Calculated properties

compound; theory; remark; reaction energy at infinite separation of the adsorbed species [eV]
loss of one F atom from adsorbed CF2C(O)CCO to the Cu(111) surface, leaving CFC(O)CCO* and F*; r²SCAN+rVV10//rev-vdW-DF2; not checked against measurements; -0.40